Computed values

At the r2SCAN meta-GGA level, CoTa2 (space group I4/mcm, #140) (+1.5% uniaxial strain along [110]) shows an average strain perpendicular to the loading direction of -0.548 %. At the r2SCAN meta-GGA level, Ir4Nb5Pd (space group P4/mmm, #123) (+2% uniaxial strain along [001]) shows an average strain perpendicular to the loading direction of -0.604 %. According to HSE06 hybrid DFT, PtS7Sn3Te (space group R3m, #160) (+3% uniaxial strain along [0001]) has an average strain perpendicular to the loading direction of -0.705 %. At the r2SCAN meta-GGA level, Cu2InY2 (space group P4/mbm, #127) (+1.6% uniaxial strain along [110]) shows an average strain perpendicular to the loading direction of -0.525 %. According to r2SCAN meta-GGA, NiO2Rb3 (space group P42/mnm, #136) (+2.25% uniaxial strain along [110]) has an average strain perpendicular to the loading direction of -0.722 %. At the r2SCAN meta-GGA level, Ba5Hf4O13 (space group I4/mmm) (-2% uniaxial strain along [001]) shows an average strain perpendicular to the loading direction of 0.433 %. According to HSE06 hybrid DFT, AlAsInP (space group P3m1, #156) (+1.5% uniaxial strain along [1-100]) has an average strain perpendicular to the loading direction of -0.371 %. At the GGA-PBEsol level, Al4As3Ga2N3 (space group P3m1, #156) (-1.6% uniaxial strain along [1-100]) shows an average strain perpendicular to the loading direction of 0.472 %. According to r2SCAN meta-GGA, Mg2SiO4 (space group P-3m1) (-1.5% uniaxial strain along [1-100]) has an average strain perpendicular to the loading direction of 0.391 %. At the r2SCAN meta-GGA level, RhCo3Al4 (space group P4/mmm) (+2.25% uniaxial strain along [001]) shows an average strain perpendicular to the loading direction of -0.630 %. At the r2SCAN meta-GGA level, Ag4AlCu3 (space group I4/mmm, #139) (+3.6% uniaxial strain along [001]) shows an average strain perpendicular to the loading direction of -1.428 %. According to GGA-PBEsol, Al5Co2Ni2Ru (space group P4mm, #99) (-1.5% uniaxial strain along [001]) has an average strain perpendicular to the loading direction of 0.440 %. According to HSE06 hybrid DFT, Cl5Cs2Tl (space group I4mm, #107) (-0.75% uniaxial strain along [110]) has an average strain perpendicular to the loading direction of 0.253 %. At the HSE06 hybrid DFT level, Pb4S3Se2Sn (space group I4/mmm, #139) (-1% uniaxial strain along [110]) shows an average strain perpendicular to the loading direction of 0.102 %. According to GGA-PBEsol, In2Ni3Se2 shandite (-0.5% uniaxial strain along [1-100]) has an average strain perpendicular to the loading direction of 0.170 %. At the r2SCAN meta-GGA level, Ba2CuPt3Sn4 (space group P-4m2, #115) (+3% uniaxial strain along [001]) shows an average strain perpendicular to the loading direction of -1.008 %.